| Compound | Symmetry | Case | Method | Electron affinity [eV] |
|---|---|---|---|---|
| C16H12NiO12 (011) surface | P-1 | top layer O, then H and CH, from the bulk band edges | DFT-HSE06 | 4.49 |